First-principles data

Task: estimate the r2SCAN+rVV10 result for Sr4Zn2Sn3N8 (strontium zinc tin nitride) [No. 164].
Answer: total magnetic moment per atom 0.00 Bohr magnetons per atom